Simulation summary

Zn2STe (R3m)
functional: HSE06
computed bandgap: 1.24 eV
expt.: ZnS0.5Te0.5 (alloy): band gap 2.36 eV